Q: What does DFT-PBEsol give for Li2SnWS6 (space group R3)?
A: The atomic volume is 21.1 Å³/atom.